First-principles data

formula	symmetry	method	bulk modulus B_0 [GPa]
As2 Se1 Te1 Zr2	Imm2	r²SCAN	93
Ge2 La6 Sb1 Se3	C2/m	r²SCAN+rVV10	64
Ba2 La1 S4 Sr1	P2/m	r²SCAN+rVV10	58
Ir1 Ni2 Sc3 Sn3	P6̄2m	r²SCAN	121
BaLa2Au6	P6/mmm	r²SCAN	72
Ag1 Al1 Y6	I4/mmm	r²SCAN	51
O7 Sn1 Ti2 Zn2	Cmcm	r²SCAN	66
In2 Ti3 Zn1	P4/mmm	r²SCAN	105
Ag3 In3 Mg1	R3̄	r²SCAN	62
SrCa2LaTe4	P2/m	r²SCAN+rVV10	44
Ba3Al2Ge4	C2/m	r²SCAN	46
Ba1 Cu1 Sc1 Se3	Cmcm	r²SCAN	55